| crystal | space group | theory | remark | formation energy [eV atom⁻¹] | measured |
|---|---|---|---|---|---|
| Al2Si2O7 | C2/m | HSE06 | - | -2.99 | Al2Si2O7 (metakaolinite): formation enthalpy -792.7 kcal/mol, or -3.125 eV/atom (298 K) |
| RuSi$_4$P$_4$ | P1 | BLYP | - | -0.29 | - |
| K$_2$Mg$_2$AsBi | P4mm | PET-OMat-S (machine-learned potential) | - | -0.54 | - |
| Sn$_4$PdCo | P4/mmm | PBEsol | - | -0.28 | - |
| In$_2$Mg | Cmmm | revTPSS | doubtful: it includes the strain energy of another functional's geometry | -0.03 | - |
| Zr$_4$CB$_3$ | P2/m | LDA | doubtful: it includes the strain energy of another functional's geometry | -0.49 | - |
| Lu$_3$YS$_8$ | P1 | r²SCAN | - | -1.97 | - |
| BiScO$_4$ | C2/c | r²SCAN | - | -2.10 | - |
| SnCdAgCuSe$_4$ | I$\bar{4}$ | SCAN | doubtful: it includes the strain energy of another functional's geometry | -0.37 | - |
| Cd$_2$BeSe$_3$ | P3m1 | r2SCAN+D3(BJ)-ATM | - | -0.70 | - |
| SrGeS$_2$ | Pm | PET-OMat-S (machine-learned potential) | - | -1.20 | - |
| Cu$_2$BeGeSe$_2$S$_2$ | C2 | r²SCAN | - | -0.52 | - |
| Ti4NiCu | P4/mmm | OFR2 | doubtful: it includes the strain energy of another functional's geometry | -0.21 | - |
| HfTaF6 | Fm-3m | r²SCAN | doubtful: a missing or small moment may come from starting with too little spin, or none | -3.00 | - |
| Ga$_6$P$_5$As | P$\bar{4}$m2 | LDA | doubtful: it includes the strain energy of another functional's geometry | -0.37 | - |
| Sn$_2$AgMgSr | I$\bar{4}$m2 | r²SCAN | - | -0.47 | - |